| Crystal | System | Theory | Remark | Result |
|---|---|---|---|---|
| near-interface V_Si at SiO2/4H-SiC(1-100) | on the 4H-SiC side, 3.8 Å from interface 2, site with 4 C nearest neighbors | HISS | one site in one model; the same calculation in HSE06 missed its lab check | Hubbard U of the defect level, U_eff, with q = -2 as the middle charge state 0.42 eV; Hubbard U of the defect level, U_eff, with q = -3 as the middle charge state 0.54 eV |
| interstitial H near the interface of Si4O5N2 on Si(001) | 1.3 Å into the Si from interface 1, bonded to 1 N at charge +1, bonded to 1 Si at charge -1 | HISS | one site in one model; its rebonding leaves an atom further out short of a bond; its depth differs with its charge; the same calculation in HSE06 missed its lab check | Hubbard U of the defect level, U_eff, with q = 0 as the middle charge state -0.72 eV |
| O interstitial near the amorphous Al2O3/amorphous SiO2 interface | interface 2, 0.5 Å into a-Al2O3, charge +1: bonded to 1 O + 1 Si, charge -2: bonded to 1 Al + 1 Si | TASK | one site in one model; the defect moves or rebonds away from this site; the same calculation in HSE06 missed its lab check | Hubbard U of the defect level, U_eff, with q = -1 as the middle charge state 0.44 eV |
| Ga vacancy near the interface of SiO2 on the polar faces of GaN | 1.2-Å depth in GaN relative to interface 2, (000-1) (N-polar) GaN face adjoining SiO2, bonded to 4 N atoms | HISS | one site in one model; the defect moves or rebonds away from this site; includes a wider rearrangement of the stack; not converged with the cell's size; the same calculation in HSE06 missed its lab check | Hubbard U of the defect level, U_eff, with q = 0 as the middle charge state 1.05 eV; Hubbard U of the defect level, U_eff, with q = -1 as the middle charge state -0.68 eV |
| near-interfacial Ge_i defect in a heterostructure of HfO2/SiO2 on Si0.75Ge0.25(001) epitaxially strained to Si | 0.3 Å into the Si0.75Ge0.25 from interface 4, the lower (001) face of Si0.75Ge0.25 against SiO2, bonded to 3 Ge + 2 Si at charge +2, bonded to 1 Ge + 1 H + 1 Si at charge -1 | HISS | one site in one model; the defect moves or rebonds away from this site; the same calculation in HSE06 missed its lab check | Hubbard U of the defect level, U_eff, with q = +1 as the middle charge state -0.42 eV; Hubbard U of the defect level, U_eff, with q = 0 as the middle charge state 2.25 eV |
| O interstitial near the amorphous HfO2/amorphous In2O3 interface | defect bonded to 1 Hf and 2 In at q = +2 and to 2 Hf and 2 In at q = -2, located in amorphous In2O3 1.0 Å from interface 1 | HSE06 | one site in one model; the defect moves or rebonds away from this site; not converged with the cell's size; its depth differs with its charge; this method missed its lab check | Hubbard U of the defect level, U_eff, with q = 0 as the middle charge state 1.49 eV; Hubbard U of the defect level, U_eff, with q = -1 as the middle charge state -0.93 eV |
| extra N atom at an interstitial site near the SiO2/Si3N4 interface | distance to interface 1 = 1.2 Å, in a-SiO2, CN(N) = 1 at q = +3, CN(Si) = 3 at q = -3 | HSE06 | one site in one model; its rebonding leaves an atom further out short of a bond; the defect moves or rebonds away from this site; not converged with the cell's size; its depth differs with its charge; this method missed its lab check | Hubbard U of the defect level, U_eff, with q = +2 as the middle charge state 1.24 eV; Hubbard U of the defect level, U_eff, with q = +1 as the middle charge state 0.36 eV |
| a Si vacancy near the interface of nitrided SiO2 on Si0.75Ge0.25(110) strained to Si | 8.5 Å into the Si0.75Ge0.25 from interface 1, at a site bonded to 3 Ge + 1 Si | HSE06 | one site in one model; this method missed its lab check | Hubbard U of the defect level, U_eff, with q = +1 as the middle charge state 0.11 eV; Hubbard U of the defect level, U_eff, with q = 0 as the middle charge state 0.65 eV; Hubbard U of the defect level, U_eff, with q = -1 as the middle charge state 0.28 eV; Hubbard U of the defect level, U_eff, with q = -2 as the middle charge state 0.34 eV |
| substitutional Ga on the As site near the interface of In0.5Ga0.5As grown pseudomorphically on InP(001) | depth in In0.5Ga0.5As = 1.0 Å relative to interface 1, first-shell neighbours 1×Ga, 3×In | r2SCAN | one site in one model; not converged with the cell's size; the same calculation in HSE06 missed its lab check | Hubbard U of the defect level, U_eff, with q = 0 as the middle charge state 0.45 eV; Hubbard U of the defect level, U_eff, with q = -1 as the middle charge state 0.42 eV |
| O-vacancy defect near the interface between HfO2 and Ge(001) | 0.2 Å into the amorphous HfO2 from interface 2, the lower (001) face of Ge against HfO2, at a site bonded to 2 Ge + 1 Hf | HISS | one site in one model; includes a wider rearrangement of the stack; the same calculation in HSE06 missed its lab check | Hubbard U of the defect level, U_eff, with q = -1 as the middle charge state -0.83 eV |
| interstitial O near the orthorhombic Hf0.5Zr0.5O2(100)/amorphous SiO2 interface | 1.6 Å into the orthorhombic Hf0.5Zr0.5O2 from interface 2, bonded to 2 Hf + 1 O + 1 Zr at charge +2, bonded to 1 Hf + 2 Zr at charge -2 | HSE06 | one site in one model; includes a wider rearrangement of the stack; the defect moves or rebonds away from this site; this method missed its lab check | Hubbard U of the defect level, U_eff, with q = 0 as the middle charge state 1.83 eV; Hubbard U of the defect level, U_eff, with q = -1 as the middle charge state -1.45 eV |
| N vacancy near the interface of pseudomorphic Al0.5Ga0.5N on GaN(0001) | 6.0 Å into the Al0.5Ga0.5N from interface 1, the Ga-face (0001) of GaN against Al0.5Ga0.5N, site bonded to 2 Al + 2 Ga | TASK | one site in one model; the same calculation in HSE06 missed its lab check | Hubbard U of the defect level, U_eff, with q = +2 as the middle charge state -0.29 eV; Hubbard U of the defect level, U_eff, with q = +1 as the middle charge state 2.90 eV; Hubbard U of the defect level, U_eff, with q = 0 as the middle charge state 0.35 eV |